Q: What does r²SCAN on r²SCAN+rVV10 geometries give for a C atom (bonded to 3 H and C; one of 4 alike) of intact adsorbed SiH2(NEt2)2 on bare Si(100), with buckled dimers (p(2×2)) (coverage 0.42 per nm²) (remark: partly dissociated, with a bond stretched by over 18%; at best metastable, as a reacted form is lower)?
A: The ground-state Bader charge of C is -0.04 e, the C Bader charge (core-hole state, incl. hole charge) is -1.11 e, the Bader electrons gained by the adsorbate upon core-hole creation (overestimates the charge transfer) is 0.25 and the max–min spread in initial-state C 1s chemical shifts among like atoms is 0.20 eV.

Task: estimate the r²SCAN on r²SCAN+rVV10 geometries result for a C atom (in C16H40N4Ta, which has no bond to the surface; bonded to N and 3 C) of reacted Ta(NtBu)(NEt2)3 (turned into C16H40N4Ta (with H from the slab, with no bond to the surface)) on Ru(0001) with 1 ML of H in fcc sites (adsorbate coverage of 0.63 per nm²) (remark: other products may be lower; the hole is probably overscreened in this small cell; a charge-transfer final state, so the main line may lie higher).
Answer: C Bader charge (core-hole state, incl. hole charge) -0.66 e and Bader electrons gained by the adsorbate upon core-hole creation (overestimates the charge transfer) 0.51

Task: estimate the r²SCAN on r²SCAN+rVV10 geometries result for a C atom (bonded to 3 H and Si; one of 3 alike) of intact adsorbed SiMe3(NMe2) on uncovered (100) face of Si0.5Ge0.5, reconstructed into asymmetric dimers with primitive (2×2) periodicity (adsorbate coverage of 0.82 per nm²) (remark: one random arrangement of the alloy).
Answer: ground-state Bader charge of C -0.80 e, C Bader charge (core-hole state, incl. hole charge) -1.44 e, Bader electrons gained by the adsorbate upon core-hole creation (overestimates the charge transfer) 0.14 and max–min spread in initial-state C 1s chemical shifts among like atoms 0.25 eV

Task: estimate the r²SCAN on r²SCAN+rVV10 geometries result for a C atom (bonded to O and 2 C) of intact adsorbed acetylacetone (enol) on ZnO(0001) (wurtzite, hydroxylated, 5.6 bridging OH/nm²) (adsorbate coverage of 0.92 per nm²) (remark: the slab has an unscreened polarization field; at best metastable, as a reacted form is lower; a bond of the surface opens; less sure, as electrons probably drifted into a level that the hole pulls down).
Answer: C Bader charge (core-hole state, incl. hole charge) -0.40 e and Bader electrons gained by the adsorbate upon core-hole creation (overestimates the charge transfer) 0.37

Q: What does r²SCAN on r²SCAN+rVV10 geometries give for a C atom (bonded to O and 2 C; one of 6 alike) of intact adsorbed In(acac)3 on hydroxylated α-Al2O3(0001), with 15.3 bridging OH per nm² (coverage 0.73 per nm²)?
A: The ground-state Bader charge of C is 0.77 e and the max–min spread in initial-state C 1s chemical shifts among like atoms is 0.15 eV.

Q: What does r²SCAN on r²SCAN+rVV10 geometries give for a C atom (bonded to 3 H and N; one of 2 alike) of intact adsorbed HNMe2 on F-terminated amorphous SiO2 (4.1 F nm⁻²) (adsorbate coverage of 0.69 per nm²) (remark: one small patch, and a learned potential made the glass; the surface is metastable, as it has a lower form)?
A: The ground-state Bader charge of C is 0.30 e, the C Bader charge (core-hole state, incl. hole charge) is -0.79 e, the Bader electrons gained by the adsorbate upon core-hole creation (overestimates the charge transfer) is 0.09 and the max–min spread in initial-state C 1s chemical shifts among like atoms is 0.15 eV.

Task: estimate the DFT-r2SCAN result for a complex of arsenic at the silicon position and scandium at the silicon position (As_Si–Sc_Si) in 4H-SiC (4H, 0 charge state, two Si sites coordinated by 4 C (1.89–1.90 Å) and by 4 C (1.88–1.89 Å) respectively).
Answer: net atomic charge from Bader analysis for one C atom 1.2 Å from the center of the defect -2.14 e, average net Bader charge of 2 carbon atoms at a distance of 2.5 Å from the defect centre -2.25 e, average net Bader charge of 2 carbon atoms at a distance of 2.6 Å from the defect centre -2.65 e, average net Bader charge of 2 silicon atoms at a distance of 2.7 Å from the defect centre 2.74 e, net atomic charge from Bader analysis for one C atom 3.4 Å from the center of the defect -2.27 e and net atomic charge from Bader analysis for one C atom 3.5 Å from the center of the defect -2.65 e

Q: What does r²SCAN on r²SCAN+rVV10 geometries give for a C atom (bonded to 3 H and N; one of 6 alike) of intact adsorbed Al(NMe2)3 on hydroxylated monoclinic HfO2(-111), with 2.3 terminal OH and 2.3 bridging OH per nm² (coverage 0.76 per nm²)?
A: The ground-state Bader charge of C is 0.24 e, the C Bader charge (core-hole state, incl. hole charge) is -0.82 e, the Bader electrons gained by the adsorbate upon core-hole creation (overestimates the charge transfer) is 0.14 and the max–min spread in initial-state C 1s chemical shifts among like atoms is 0.37 eV.